Computed values

[transition-state theory on rev-vdW-DF2//r2SCAN+rVV10 (no better than guessing on published processes)] bare W(110) versus amorphous Si₃N₄ with 4.3 NH₂ and 4.3 NH per nm², initial uptake of Mo(CO)6 after the inhibitor (dimethylamino)trimethylsilane (100 Pa; a full layer wherever it stays), gas-phase precursor at a pressure of 10 Pa (remark: this method missed its lab check on sticking probabilities; first steps on ideal surfaces, not a film's selectivity; one patch of a glass that a learned potential made; the slab has a lower form; this approach missed its lab check on selectivity; uptake on W(110) is rough): log10(R_W(110)/R_Si₃N₄) for uptake at 150 °C = 8.8, log10(R_W(110)/R_Si₃N₄) for uptake at 250 °C = 6.8, log10(R_W(110)/R_Si₃N₄) for uptake at 350 °C = 5.4